Simulation summary

## LaAg2SnGe (I4mm)
hybrid DFT (HSE06) results
density of states within about 0.2 eV of the Fermi level: 0.195 states/eV per atom

## trigonal KAgZrF$_6$ (No. 149)
HSE12+SOC results
mean electron mass: 0.73 m_e

## monoclinic NbP$_4$ (No. 15)
DFT (r2SCAN) results
density of states within about 0.2 eV of the Fermi level: 0.404 states/eV per atom

## SrBeAsH (P3m1)
DFT (PBEsol) results
lowest optical phonon at the zone centre (negative if imaginary): 148.4 cm⁻¹
mean electronic relative permittivity: 9.039
long-wavelength refractive index (mean over directions): 3.006
birefringence (extraordinary less ordinary index): -0.190

## tetragonal SrGa$_2$B$_2$N (No. 139)
DFT (PBEsol) results
remark: without LO-TO splitting
top optical phonon: 1316 cm-1

## tetragonal TaZrN (No. 129)
DFT (r2SCAN) results
bulk modulus: 204 GPa

## cubic GeP$_2$ (No. 205), at 4 GPa
DFT (r2SCAN) results
lowest optical phonon at the zone centre (negative if imaginary): 99.83 cm⁻¹

## trigonal NaLiNb$_2$S$_4$ (No. 164)
HSE12 results
theoretical band gap: 1.29 eV

## MgAl2GeN4 (I-42m), -1.5% biaxial strain in the (100) plane
HSE06+BSE results
refractive index at 589 nm with excitons: 2.284

## MgCdPt2In2 (P-4m2)
vdW-DF-cx results
energy of formation: -0.38 eV/atom

## tetragonal Zn$_2$Be$_3$Te$_5$ (No. 119)
DFT (PBEsol) results
energy of formation: -0.35 eV/atom

## hexagonal Ca$_2$PdAuP$_2$ (No. 187)
DFT (r2SCAN) results
resistivity from phonons at 300 K (in the basal plane): 10.52 μΩ cm
electron-phonon coupling constant λ: 0.259
electrons' mean free path at 300 K: 18.30 nm

## tetragonal AlRh$_2$NiC (No. 123)
hybrid DFT (HSE06) results
density of states within about 0.2 eV of the Fermi level: 0.296 states/eV per atom
shear modulus (Hill average): 70.22 GPa
Young's modulus (Hill average): 192.3 GPa
elastic constant C11: 453.7 GPa
elastic constant C12: 171.3 GPa
elastic constant C13: 149.0 GPa

## orthorhombic HfTi$_2$CN (No. 44)
r²SCAN+SOC results
theoretical band gap: 0.00 eV

## tetragonal K$_2$Na$_2$OSe (No. 99), biaxial ε$_∥$ = +0.8%, (100) plane
DFT (LDA) results
theoretical smallest direct gap: 1.737 eV

## hexagonal Hf$_4$CuGaC$_2$ (No. 187)
DFT (PBEsol) results
energy of formation: -0.63 eV/atom

## In2AlGaP2Sb2 (Cm), -2.4% biaxial strain in the (010) plane
DFT (r2SCAN) results
volume: 26.3 Å³/atom

## tetragonal Ta$_3$Nb$_2$Au (No. 123)
PBEsol+DMFT results
theoretical band gap: 0.00 eV

## orthorhombic Ru$_7$Rh (No. 42)
TPSS results
density of states within about 0.2 eV of the Fermi level: 0.820 states/eV per atom

## rhombohedral SrCa$_3$Ag$_6$Ga$_2$ (No. 160)
r²SCAN+SOC results
energy of formation: -0.30 eV/atom

## Ga2AsP (Cm)
PET-OMAD-S (machine-learned potential) results
longitudinal speed of sound in a polycrystal: 5.100 km/s
transverse speed of sound in a polycrystal: 2.918 km/s
elastic Debye temperature: 347.9 K

## rhombohedral Sr$_2$CuZn (No. 160)
rVV10 results
density of states within about 0.2 eV of the Fermi level: 0.656 states/eV per atom
mean Fermi velocity: 5.061 10⁵ m/s

## monoclinic VSeBr (No. 11), at 6 GPa
r²SCAN+D3(BJ) results
theoretical band gap: 0.44 eV

## monoclinic Ba$_2$CN$_2$Br$_2$ (No. 12), biaxial ε$_∥$ = -1.5%, (001) plane
DFT (r2SCAN) results
longest distance from Br to its first shell of neighbours: 4.034 Å
strain normal to the (001) plane: 2.416 %